Simulation summary

formula, system, functional, remark, initial-state Zn 1s binding-energy shift (relative to its element's mean in the defect-free film) [eV], initial-state Zn 1s binding-energy shift (relative to the same atom without the defect) [eV]
low-density amorphous structure of InGaZnO4 at 5.24 grams per cubic centimetre, "Zn atom (bonded to 4 O; 2.45 Å from the defect) at interstitial H (charge +1; as a hydroxyl; nearest metals Zn at 2.5 Å, In at 2.7 Å, Ga at 3.2 Å, Ga at 3.4 Å and Zn at 3.5 Å)", DFT-r2SCAN, "not checked against measurements; a learned potential made the glass; without the cell's charged background, about 0.2 eV higher per unit of positive charge; with the core hole its sign may differ", 0.13, 0.08